Crystal	Symmetry	Case	Method	Calculated electronic band gap [eV]
InGa2Al3N6	P3m1	-	PBE0@PBE	3.04
InGaScAlO6	Cm	at 7.5 GPa	HSE06 hybrid DFT	4.58
Ge3Si3N8	R3	-3.6% axial strain in the [0001] direction	HSE06@PBE	4.53
ScInAl2N4 (scandium indium aluminum nitride)	P3m1	pressurized to 1.5 GPa	HSE03	2.52
GeSnBr2I2	R3m	-	HSEsol	2.37
W4S5Se3	Pm	18% unlike-species pairs, Pm ordering	DFT-LDA	0.79
SrLaFe2O6 (strontium lanthanum iron oxide)	P4/mmm	spin polarization neglected	DFT-LDA	0.00
Fe2CoPt	Amm2	-	DFT (PBEsol)	0.00